MgN6Si3Zn2 (#157) was studied in PBEsol (remark: doubtful: it includes the strain energy of another functional's geometry), where its mixing energy relative to ZnSiN2 and MgSiN2 in the P3m1 structure equals -7.826 meV per atom.